Formula  Symmetry  Method  v$_{F}$ (rms) [10⁵ m/s]
yttrium chromium boride YCrB$_{4}$  Cmmm  DFT (r2SCAN)  2.25